r²SCAN run on hexagonal MnAs (manganese arsenide) (P63/mmc, No. 194) finished: net magnetic moment = 1.53 μB/atom; vs experiment: saturation moment per atom 1.7 μB (NiAs type, extrapolated to 0 K, magnetization)
GGA-PBE run on cubic MnNi2Si (manganese nickel silicide) (Fm-3m, No. 225) finished: net magnetic moment = 0.95 μB/atom
HSE run on tetragonal CrTi3ZrN5 (chromium titanium zirconium nitride) (I4mm, No. 107) finished: net magnetic moment = 0.22 μB/atom
GGA-PBEsol run on rhombohedral intermetallic Co2Cu3Al2 (R3m, No. 160), under biaxial strain of -0.5% in the (0001) plane finished: net magnetic moment = 0.37 μB/atom
GGA-PBE run on tetragonal VZr2N3 (vanadium zirconium nitride) (I4/mmm, No. 139) finished: net magnetic moment = 0.27 μB/atom
LDA run on tetragonal Co3Ni3Cd2C2 (cobalt nickel cadmium carbide) (P4mm, No. 99), +1.5% biaxial strain parallel to (110), zero out-of-plane strain finished: net magnetic moment = 0.00 μB/atom
WC run on tetragonal intermetallic CoNi2Al3 (P4/mmm, No. 123), under biaxial strain of +1% in the (001) plane finished: net magnetic moment = 0.06 μB/atom
GGA-PBEsol run on rhombohedral bismuth ferrite (R3c, No. 161), under biaxial strain of -1.2% in the (0001) plane finished: net magnetic moment = 0.00 μB/atom; vs experiment: BiFeO3 (perovskite): saturation moment per atom 0.01 μB (in a saturating field, 5 K, weak ferromagnetism of canted antiferromagnet, epitaxial film, SQUID magnetometry)
LDA run on trigonal Pt2VS3Se3 (P3m1, No. 156), lattice parameters set to SnPt2S3Se3 values finished: net magnetic moment = 0.13 μB/atom
LDA run on orthorhombic Fe3Ni3O8 (iron nickel oxide) (Imm2, No. 44), ε_[001] = -0.8%, uniaxial (remark: doubtful) finished: net magnetic moment = 0.43 μB/atom
r²SCAN run on tetragonal AgV2Sb3 (silver vanadium antimonide) (P-4m2, No. 115), lattice parameters set to AgHf2Sb3 values finished: net magnetic moment = 0.77 μB/atom
GGA-PBEsol run on CrS2 (P-3m1) finished: net magnetic moment = 0.69 μB/atom
PBE+D3(BJ) run on trigonal Hf2VSnSe8 (hafnium vanadium tin selenide) (P-3m1, No. 164), shear strain of +1.5% between the [11-20] and [1-100] directions finished: net magnetic moment = 0.09 μB/atom
GGA-PBEsol run on tetragonal intermetallic MnPdCo2 (P4mm, No. 99) finished: net magnetic moment = 1.72 μB/atom
r²SCAN run on rhombohedral K3NaCrCl6 (potassium sodium chromium chloride) (R-3m, No. 166), under 4 GPa finished: net magnetic moment = 0.36 μB/atom
GGA-PBEsol run on VS2 (vanadium disulfide), sheet finished: net magnetic moment = 0.26 μB/atom